DFT results

DFT-PBEsol predicts that CuAl2PSe2 [F222] (remark: doubtful: it relaxed to a cell whose proportions differ from the given one's by over 8%) has a directionally averaged hole effective mass (harmonic mean) of 0.409 m₀, a Voigt–Reuss–Hill shear modulus of 32.57 GPa, a Hill-averaged Young's modulus of 85.74 GPa, an elastic stiffness constant C<sub>11</sub> of 131.8 GPa, an elastic stiffness constant C<sub>12</sub> of 40.19 GPa and an elastic stiffness constant C<sub>13</sub> of 62.86 GPa.
SOGGA predicts that the (101) surface of Zr<sub>2</sub>Co<sub>2</sub>Sn [No. 127] (11.9 Å film) has a work function φ of 3.62 eV.
DFT-PBEsol predicts that Al<sub>Cr</sub><sup>0</sup> in AgCr<sub>4</sub>AlS<sub>8</sub> [No. 216] (28-atom cell) (remark: not the ground state) has a net μ<sub>spin</sub> per cell of 21 μB and a maximum spin magnetic moment on a single atom of 2.749 μB.
r2SCAN+SOC gives the (11-20) surface of Hf<sub>4</sub>InC<sub>2</sub>As [No. 187] (6.7 Å film) a calculated E<sub>gap</sub> of 0.00 eV.
PET-OMat-S (machine-learned potential) predicts that Cu substituting for Rh (site 1 of 2) in Ca2Rh4NiB4 [Fmmm] (1 in 12) has a substitution energy E<sub>sub</sub> of 1.62 eV.
DFT-PBEsol gives Ca<sub>Li</sub> (site 1 of 3) in Li<sub>3</sub>NpO<sub>4</sub> [No. 69] (1 in 12) a cell parameter a of 6.431 Å, a unit cell dimension b of 8.348 Å, a c-axis lattice parameter of 12.86 Å, a ⟨d⟩ from the doped site to its 6 NNs of 2.286 Å and a relative variation of the volume per atom of 4.639 %.
PBE0 gives Nb2Ir2GaSb [I-42d] an elastic stiffness constant C<sub>44</sub> of 96.30 GPa, a maximum zone-centre vibrational frequency of the computational cell of 265.6 1/cm, a Poisson's ratio (Hill) of 0.312, a polycrystalline P-wave velocity of 5.301 km s⁻¹, a transverse sound velocity v<sub>t</sub> of the polycrystalline aggregate of 2.772 km s⁻¹ and a θ<sub>D</sub> from elastic constants of 347.7 K.
DFT-PBEsol predicts that Y<sub>4</sub>ScSe<sub>4</sub> [No. 87] has a density of electronic states g(E) within roughly 0.4 eV on either side of the Fermi level of 0.617 states/eV per atom.
DFT (r2SCAN) gives Si<sub>C</sub> (site 1 of 2) in Zr<sub>5</sub>C<sub>4</sub>O [No. 12] (1 in 12) a density of electronic states g(E) within roughly 0.4 eV on either side of the Fermi level of 0.282 states/eV per atom.
DFT (r2SCAN) predicts that Mg<sub>Pd</sub><sup>0</sup> in BaMgPdZn [No. 160] (32-atom cell, from the pure elements) has a ΔE<sub>f</sub> of 1.76 eV.
DFT (r2SCAN) gives La<sub>2</sub>Ru<sub>5</sub>Si<sub>4</sub> [No. 69] a density of electronic states g(E) within roughly 0.4 eV on either side of the Fermi level of 0.307 states/eV per atom.
DFT (r2SCAN) gives Au substituting for Ru (next to 6 Ru and 8 Ti) in ScTi2Ru3 [P4/mmm] (1 in 12) (remark: doubtful) a density of electronic states g(E) within roughly 0.4 eV on either side of the Fermi level of 0.306 states/eV per atom.